Re$_7$MnB$_{16}$ in Pmma, (001) surface plane by PET-MAD, on structures that it relaxed and DFT didn't (remark: on (001), next to B and Mn) -> activation energy for CO* dissociation (ML potential energies and geometries) 2.10 eV, CO dissociation TS energy from a machine-learning potential on structures it optimized -0.58 eV, co-adsorption energy of neighbouring CO fragments from a machine-learning interatomic potential at its own optimised geometries -0.97 eV